Simulation summary

| compound | case | functional | remark | lowest-energy charge state with the Fermi level at the valence-band maximum of orthorhombic Hf0.5Zr0.5O2 [e] | lowest-formation-energy charge state at the CBM of orthorhombic Hf0.5Zr0.5O2 [e] |
|---|---|---|---|---|---|
| Hf on Si's site near the interface of orthorhombic Hf0.5Zr0.5O2(100) on amorphous SiO2 | 1.0 Å into the amorphous SiO2 from interface 2, at a site bonded to 5 O | HISS | one site in one model; shallow levels aren't counted | 2 | 0.00 |